First-principles data

1. AgCuHgGeTe4 (I-4), (101) surface: r2SCAN+rVV10 surface energy σ 0.42 J/m^2
2. Sr3Ga2O6 (R3c), (11-23) surface: r2SCAN (remark: perhaps lowered by a distortion) surface energy σ 1.16 J/m^2
3. ordered In1.75Ga0.1875Al0.0625O3 (P-1, No. 2), (-1 1 1) face: r2SCAN surface energy σ 1.03 J/m^2
4. EuGe2-type CaSi2 (P-3m1), (01-11) surface: r2SCAN+rVV10 surface energy σ 0.82 J/m^2
5. LaNiAl6 (P4/mmm), (101) surface, no spin: r2SCAN surface energy σ 1.32 J/m^2
6. K2P3 (Fddd, No. 70), (1 1 1) face: r2SCAN surface energy σ 0.26 J/m^2
7. ordered AgGaSe0.5S1.5 (C2, No. 5), (1 0 1) face: r2SCAN surface energy σ 0.47 J/m^2
8. NbAs (I4_1md, No. 109), (1 0 7) face: r2SCAN+rVV10 surface energy σ 2.32 J/m^2
9. In4Sb3Se (I-42m, No. 121), (1 1 4) face: r2SCAN+rVV10 surface energy σ 0.49 J/m^2
10. pre-perovskite PbTiO3 (I4/m, No. 87), (1 2 0) face: r2SCAN surface energy σ 0.47 J/m^2
11. HfTaB2 (Amm2, No. 38), (0 1 5) face: r2SCAN surface energy σ 3.15 J/m^2
12. HfTc2Sb (Fm-3m, No. 225), (3 3 1) face: r2SCAN+rVV10 surface energy σ 2.48 J/m^2
13. Cs6OBr4 (R-3c, No. 167), (10-10) face: r2SCAN+rVV10 surface energy σ 0.27 J/m^2
14. HoNi5Ga7 (Imm2, No. 44), (0 1 0) face, no spin: r2SCAN surface energy σ 1.39 J/m^2
15. Sc6Mg2C (Fm-3m, No. 225), (3 3 1) face: r2SCAN+rVV10 surface energy σ 1.46 J/m^2
16. CaZrNi2As2 (P6_3/mmc, No. 194), (10-14) face, no spin: r2SCAN+rVV10 surface energy σ 1.42 J/m^2
17. PbGe3S4 (Pm, No. 6), (0 0 1) face: r2SCAN+rVV10 surface energy σ 0.32 J/m^2
18. wurtz-stannite Li2CdSnS4, (0 1 0) face: r2SCAN surface energy σ 0.24 J/m^2
19. MoZn5 (Immm, No. 71), (1 0 1) face: r2SCAN surface energy σ 1.66 J/m^2
20. beta-Zn2V2O7 (C2/m), (110) surface: r2SCAN surface energy σ 0.48 J/m^2
21. HfPtZn (Cmcm, No. 63), (0 1 1) face: PBEsol surface energy σ 1.86 J/m^2
22. Ca2Al3Ge (R-3m, No. 166), (11-23) face: r2SCAN surface energy σ 0.96 J/m^2
23. Gd8GaAl7O24 (P-1), (021) surface: r2SCAN surface energy σ 1.55 J/m^2
24. Ca2BiVO6 (Cmc2_1, No. 36), (2 2 1) face: r2SCAN surface energy σ 0.75 J/m^2
25. SrMg15Te8S8 (C2, No. 5), (1 0 -1) face: r2SCAN surface energy σ 0.61 J/m^2
26. NdPd3S4 (Pm-3n, No. 223), (2 2 1) face: r2SCAN surface energy σ 0.89 J/m^2
27. NaZnGe (Imm2, No. 44), (1 2 1) face: r2SCAN surface energy σ 0.56 J/m^2
28. La3Al4Si6 (P-3m1, No. 164), (10-12) face: r2SCAN surface energy σ 0.83 J/m^2
29. CuSb (P6_3/mmc, No. 194), (11-21) face: PBEsol surface energy σ 0.74 J/m^2
30. Cu2Sn (P63/mmc), (0001) surface: r2SCAN (remark: perhaps lowered by a distortion) surface energy σ 0.12 J/m^2
31. Cs3FeO3 (P2_1/c, No. 14), (0 1 0) face: r2SCAN surface energy σ 0.28 J/m^2
32. Y16Mo15SbO48 (P-1, No. 2), (2 1 1) face: r2SCAN+U surface energy σ 1.57 J/m^2